r2SCAN+rVV10 with HSE06 band edges gives P4/nmm PrOI(001) on Pc Ag2ZnSiS4(010) (remark: 4f levels left out) a valence offset (film less substrate) of -0.236 eV and a conduction offset (film less substrate) of 1.10 eV.